With r2SCAN+rVV10, we obtain for the reaction [C4H11O3P]* + Ru(dmbd)(CO)3 → [C4H11O3P]Ru(dmbd)(CO)2* + CO (Ru(dmbd)(CO)3 = tricarbonyl(2,3-dimethylbutadiene)ruthenium) at a full inhibitor layer of butylphosphonic acid (bound by BuPO3H2 → PC4H10O3* + ½ H2; 5.7 per nm²), less one molecule per cell, on bare Ru(0001) surface (1.57 nm² surface unit cell) (remark: not checked against measurements; a spectator ligand has slipped on or left its metal; the reference layer relaxed to a lower form) a reaction energy (from the separated reactants to the adsorbed products) of 2.19 eV and a reaction energy (from the separated reactants to the separated products) of 2.35 eV.

With ωB97M-V//r2SCAN+rVV10, we obtain for the ligand transfer F* + SiCl4 → Cl* + SiFCl3, which hands Cl to a top Al atom (originally bonded to 3 O and 3 F) on fluorinated α-Al2O3(0001) with 15.3 F/nm² (surface unit cell of 1.37 nm²) (remark: not checked against measurements; a surface atom is also pulled from its site) a reaction energy (from the separated reactants to the adsorbed products, before desorption) of 1.73 eV.

With r2SCAN+rVV10//rev-vdW-DF2, we obtain for the surface dissociation step CH2* + * → CH* + H* on Al/Ir-terminated IrAl(110) (remark: not checked against measurements) a reaction energy (each species adsorbed separately) of -0.21 eV.

With RPBE//rev-vdW-DF2, we obtain for the elementary step *Rh(hfac)(CO) → *Rh(CO) + *hfac over Rh(111) (hfac: hexafluoroacetylacetonate) (remark: this method puts whole depositions too far uphill) a reaction energy (each species adsorbed separately) of 0.25 eV.